DFT results

Sm2Fe2MoGe4 (space group P2_1/c) by PBE → energy of formation -0.38 eV/atom